Calculated properties

With r2SCAN, we obtain for Ag2CdSiTeS3 (Cm) an average on-site IFC (Ag) of 45 N/m, an average on-site IFC (Cd) of 76 N/m, an average on-site IFC (Si) of 250 N/m, an average on-site IFC (Te) of 122 N/m and an average on-site IFC (S) of 141 N/m. With r2SCAN, we obtain for BaMnSi2S6 (C2/c) (at 600 K) a median phonon mean free path for heat conduction of 6.4 nm, a median group velocity of heat-carrying phonons of 2.3 km s⁻¹ and a τ_median of heat-conducting phonons of 3.2 ps.